Calculated properties

* Cu2HgSiO4 (Pmn2_1): HSE06 calculated bandgap energy 0.23 eV
* PtLi7 (Fm-3m): r²SCAN density 3.268 g/cc, ⟨dNN⟩ 2.797 Å, lattice parameter a 7.912 Å, average distance from the Li site to its 12 nearest neighbors 2.797 Å